Calculated properties

With r2SCAN, we obtain for Li₂BeH₄ (lithium tetrahydroberyllate) (space group I-42m) an electron effective mass in the ab plane of 0.55 m_e and an electron effective mass along c of 0.47 m_e.
With r2SCAN+rVV10 shifted to the HSE06 gap, we obtain for Rh₂Ba₆AsI₃ (space group C2/m) a n∞ of 2.91, an optical dielectric constant of 8.48, a refractive index at 589 nm of 3.27, a birefringence Δn at long wavelengths of 0.128, a birefringence at a wavelength of 589 nm of 0.472 and a lowest photon energy with direct absorption coefficient α_dir ≥ 1 μm⁻¹ of 1.47 eV.